First-principles data

Formula & System & Method & Remark & Result \\
\hline
clean Si(001) 2×1 & reaction GeH4(g) → GeH3* + H* (dissociative adsorption) at the two atoms of one dimer (bare Si and bare Si), surface supercell of 2.36 nm² & rev-vdW-DF2//r²SCAN+rVV10 & r2SCAN+rVV10 missed its lab check on barriers & activation energy with respect to the adsorbed reactant 0.34 eV; E$_{TS}$ − E(separated reactants) -0.06 eV; reverse barrier 2.08 eV \\
OH-terminated amorphous SiO$_2$ (4.1 OH nm⁻²) & reaction O-[C3H9Si]* + Ir(acac)3 → O-Ir(acac)2* + [C3H9Si]acac (Ir(acac)3 = tris(acetylacetonato)iridium) at a full inhibitor layer of (dimethylamino)trimethylsilane (bound by SiMe3(NMe2) + H* → SiC3H9* + C2H7N; 2.8 per nm²), supercell area of 1.45 nm² & rev-vdW-DF2//r²SCAN+rVV10 & not checked against measurements; crowded by its periodic images; from a constrained structure, not a true saddle; one patch of a glass that a learned potential made; the slab has a lower form & energy barrier with respect to the adsorbed state 5.19 eV \\